DFT results

Compound & Space group & Case & Functional & Remark & Result \\
\hline
amorphous InGaZnO4 & - & O atom (bonded to 1 In, 1 Ga and 2 Zn; to 1 In, 1 Ga and 1 Zn without the defect; 3.08 Å from the defect) at an O vacancy holding two H (charge 0; as two H on metals; the missing O was bonded to 1 Ga and 2 Zn; nearest metals Zn at 1.5 Å, Zn at 2.7 Å, Zn at 2.8 Å, Zn at 3.5 Å and Ga at 3.5 Å) & LAK on r²SCAN geometries & such values missed their lab check; a learned potential made the glass; the structure isn't a minimum in HSE06; includes a lasting rearrangement of the glass; the sign means little, as η is near 1 & C_Q(¹⁷O) 2.81 MHz \\
Mo(110) with one threefold-site O atom per two top-layer Mo atoms (2×1 periodicity) & - & C atom (in CO; bonded to O, and to 2 Mo of the surface) of reacted Mo(CO)6 (split into C5MoO5 (on Mo and O) and CO (on Mo)), coverage 0.89 per nm² & r²SCAN ΔSCF on r²SCAN+rVV10 geometries & its lab check passed, but had no case like this; other products may be lower & C 1s BE (vs. E$_F$, one-point calibration to experiment) 285.20 eV \\
Si$_3$N$_4$ & P6$_3$/m & β-Si3N4-type structure, in shear on (11-20) along [0001], other stresses relaxed & r²SCAN & - & volume strain ε$_V$ under 1.4% applied shear strain 0.0 %; volume strain ε$_V$ under 3.5% applied shear strain 0.0 %; volume strain ε$_V$ under 7% applied shear strain -0.2 %; volume strain ε$_V$ under 10.5% applied shear strain -0.3 %; volume strain ε$_V$ under 14% applied shear strain -0.6 %; volume strain ε$_V$ under 17.5% applied shear strain -1.0 % \\
cubic zinc-blende Zn$_{0.67}$Mg$_{0.33}$O with Ge substituted on 2.08% of the cation sites and 2.08% of the cation sites left vacant for charge compensation & - & stress-free, one quasi-random Zn30Mg16GeO48 cell & HSE06 on r²SCAN+rVV10 geometries & this method missed its lab check & calculated VBM–CBM gap (counting any defect levels) 2.71 eV \\
CHCCHC on the (111) surface of nickel & - & - & r²SCAN+rVV10//rev-vdW-DF2 & the same calculation in rev-vdW-DF2 missed its lab check & formation energy w.r.t. CH$_4$(g) + H$_2$(g) 5.48 eV \\
NbOI2-type monolayer of NbOI2 at the transition state of uniform polarization reversal & - & doped by two symmetric gates, carriers at 300 K, atoms held fixed & GGA-PBEsol & not checked against measurements & electronic free energy relative to its polar form with 10×10¹³ holes per cm² 0.63 meV per 8-atom cell; electronic free energy relative to its polar form with 3×10¹³ holes per cm² 0.43 meV per 8-atom cell; electronic free energy relative to its polar form with 1×10¹³ holes per cm² 0.35 meV per 8-atom cell; electronic free energy relative to its polar form with no carriers 0.31 meV per 8-atom cell; electronic free energy relative to its polar form with 1×10¹³ electrons per cm² -0.23 meV per 8-atom cell; electronic free energy relative to its polar form with 3×10¹³ electrons per cm² -1.20 meV per 8-atom cell \\
hydroxylated α-cristobalite SiO$_2$(101) with 4.9 single silanols per nm² & - & reaction Hf-O-H* + HfCl4 → Hf-O-HfCl3* + HCl (next cycle's ligand exchange; following O-H* + HfCl4 → O-HfCl3* + HCl and then O-HfCl3* + H2O → O-HfCl2(OH)* + HCl and then O-HfCl2(OH)* + H2O → O-HfCl(OH)2* + HCl and then O-HfCl(OH)2* + H2O → O-Hf(OH)3* + HCl; the grafted Hf is bonded to one O and one OH of the surface), 1.63 nm² cell & RPBE//r²SCAN+rVV10 & not checked against measurements & reactant adsorption energy (negative if bound) -0.73 eV; reaction energy ΔE, separated reactants → separated products 0.00 eV; reaction energy ΔE, separated reactants → adsorbed products (before desorption) 0.35 eV; energy of desorption of the gaseous product -0.35 eV \\
one calcium atom on an unsupported, defect-free monolayer of 1H-MoS$_2$ & - & at the transition state for passing through & r²SCAN+rVV10 & - & atom-to-midplane distance of the sheet 0.00 Å; Ca Bader charge 1.19 e; μ_Ca (Hirshfeld) 0.00 μ_B; net spin magnetization 0 μ_B; closest Ca–Mo distance 2.31 Å; closest Ca–S distance 2.44 Å \\
TaN & P-6m2 & WC-type structure, under a constant hydrostatic pressure of 8 GPa, in tension along [2-1-10], other stresses relaxed, stress and strain counted from the hydrostatic state & r²SCAN & - & transverse strain perpendicular to the loading direction and to [0001] at 15% tensile strain -4.2 %; transverse strain perpendicular to the loading direction and to [0001] at 17.5% tensile strain -4.9 %; transverse strain perpendicular to the loading direction and to [0001] at 20% tensile strain -5.8 %; transverse strain perpendicular to the loading direction and to [0001] at 22.5% tensile strain -6.9 %; transverse strain perpendicular to the loading direction and to [0001] at 25% tensile strain -8.2 %; transverse strain perpendicular to the loading direction and to [0001] at 26.2% tensile strain -8.8 % \\
a rearranged form of amorphous Al2O3 with OH, after replacing 0.9 OH per nm² by Cl & - & 1.11 nm² cell & r²SCAN+rVV10 & from a provisional projection; one patch of a glass that a learned potential made & average Cl–Al ICOHP of added Cl bonded to 1 Al -6.74 eV; mean chlorine–aluminum bond order (ICOBI) for added chlorine bound to 1 Al 0.76 \\
amorphous Ga-Zn mixed oxide with a molar Ga-to-Zn ratio of 1:5 & - & Zn atom (bonded to 4 O; 3.55 Å from the defect) at an O vacancy (charge 0; the missing O was bonded to 1 Ga and 3 Zn; nearest metals Zn at 1.3 Å, Zn at 1.6 Å, Zn at 1.8 Å, Ga at 2.3 Å and Zn at 3.3 Å) & LAK on r²SCAN geometries & such values missed their lab check; a learned potential made the glass & ⁶⁷Zn NQCC (C_Q) 19.1 MHz \\
(100) Rh$_2$Si surface & Pnma & outer planes as cut: Rh/Rh/Si/Si at depths of 0.0/0.7/1.1/1.4 Å, axes: 5.5 × 3.9 × 7.4 Å & optB88-vdW//rev-vdW-DF2 & not checked against measurements & surface energy γ 2.29 J/m2 \\
neutral Si–N hydrolysis of Si(OH)$_3$-NHSiF$_3$ (Si3N4 cluster model) in water & - & 3 further explicit waters, in pure water, associative path & ωB97M-V/SMD//B3LYP-D4 & this method missed its lab check; ωB97M-V's Si-N barriers are far below those from measured etch rates & Gibbs free energy barrier at 25 °C (largest rise from the reactants or any preceding minimum) 86.7 kJ mol⁻¹; log10 k (Eyring, per bond, k in s⁻¹, 25 °C, pure water) -2.4 \\
single Mo atom adsorbed on a pseudomorphic Rh bilayer on Ru(0001) & - & - & RPBE & not checked against measurements; the added element's arrangement is assumed & hopping barrier along the easiest diffusion direction 0.495 eV \\
baddeleyite-type HfO$_2$ & - & Ti–O complex (Ti$_{\mathrm{Hf}}$–O$_{\mathrm{i}}$), in its lowest form at each charge & r²SCAN & not checked against measurements & transition level ε(0/2-) measured from the VBM 1.56 eV; pressure derivative of the (0/-2) level position above the valence-band maximum 3 meV/GPa; pressure derivative of the (0/-2) level depth below the conduction-band minimum 2 meV/GPa \\
gas-phase DEA pathway of Mn(O$_2$CH)$_2$ with Mn(O$_2$CH)⁻ as the ionic fragment and O$_2$CH as the neutral fragment & - & - & r²SCAN-D4//ωB97X-D3(BJ) & not checked against measurements & 0 K thermochemical threshold energy 3.90 eV \\
Au_2/1T-HfS$_2$ (monolayer) & - & unreacted with the surface & HSE06+D3(BJ)//r²SCAN+rVV10 & the same calculation in r2SCAN+rVV10 missed its lab check & energy of the heaped or upright form less the flat-lying form -0.16 eV \\
isolated neutral Mo–Pb atom pair & - & lowest electronic state found, classical scattering by the repulsive part of the potential, by centre-of-mass energy & scalar-relativistic LDA & not checked against measurements & momentum-transport cross section for collisions at 100 eV 5.68 Å²; momentum-transport cross section for collisions at 300 eV 3.63 Å²; momentum-transport cross section for collisions at 1000 eV 2.09 Å²; momentum-transport cross section for collisions at 3000 eV 1.17 Å² \\
the gas-phase dissociative ionization e⁻ + HfCl(OMe)3 → Hf(OMe)3⁺ + Cl + 2 e⁻ & - & - & B2GP-PLYP-D3(BJ)//ωB97X-D3(BJ) & not checked against measurements & 0 K thermochemical threshold energy 11.34 eV \\
isolated neutral Ca–Tl atom pair & - & lowest electronic state found, head-on collision, by centre-of-mass energy & scalar-relativistic MP2 & not checked against measurements & r$_{min}$ at 300 eV 0.885 Å; r$_{min}$ at 1000 eV 0.643 Å; r$_{min}$ at 3000 eV 0.4522 Å \\
lanthanum-doped ZrO$_2$ in the polar Pca2_1 phase, La on 6.25% of cation sites with compensating V_O on 1.56% of O sites & - & (111) film at 0% biaxial strain, one quasi-random Zr30La2O63 cell & GGA-PBEsol & not checked against measurements & one third of the trace of the static dielectric tensor at fixed strain 27.6; static dielectric constant perpendicular to the film plane at constant strain 27.8; average ion-clamped dielectric constant ε$_∞$ 5.46; low-frequency dielectric constant along [100], the long axis, at constant strain 23.6; static dielectric tensor component ε$_{22}$ at constant strain 29.3; clamped static relative permittivity along the polar axis c 29.9 \\
non-crystalline In–Ga–Zn oxide with [In]:[Ga]:[Zn] = 2:1:1 & - & O atom (bonded to 1 In, 1 Ga and 1 Zn; 3.88 Å from the defect) at an O vacancy holding one H (charge +1; as H on metal; the missing O was bonded to 2 In and 2 Zn; nearest metals Zn at 1.8 Å, Zn at 2.0 Å, In at 2.3 Å, In at 2.6 Å and Ga at 3.4 Å) & r²SCAN & such values missed their lab check; a learned potential made the glass; the sign means little, as η is near 1 & C_Q(¹⁷O) 4.22 MHz; electric field gradient asymmetry parameter 0.90 \\
gas-phase reaction tmeda → 2 CH3N(CH2)CH3 & - & tmeda: tetramethylethylenediamine & CCSD(T)//PBE0-D3(BJ) & not checked against measurements & heat of reaction, ΔH, at 298 K 301.0 kJ mol⁻¹ \\
bare (10-10)-oriented AlN surface & - & ordered monolayer of the thiol C18H38S (R-SH → RS* + H*, R = octadecyl, H* on a surface anion), 3.24 molecules per nm², 1 per cell & r²SCAN+rVV10 on rev-vdW-DF2 geometries & this kind of calculation missed its lab check; such changes were mostly too negative & work function shift ΔΦ on coating (vacuum-level step, excluding band bending) -0.89 eV \\